## Lu4S5O(100) (space group C2), film thickness 14.7 Å
r²SCAN results
surface energy: 0.71 J/m²

## awaruite (Ni3Fe), (111) face, film thickness 6.0 Å
PET-OMat-S (machine-learned potential) results
surface energy: 2.11 J/m²